an O vacancy holding one H in amorphous In-Ga oxide (In:Ga = 1:5); DFT (r2SCAN) (remark: a learned potential made the glass; not checked against measurements); SD over sites of the vacancy-filling reaction energy per H atom, H2 gas as source, charge +2 before and +1 after filling, E_F = E_CBM: 0.65 eV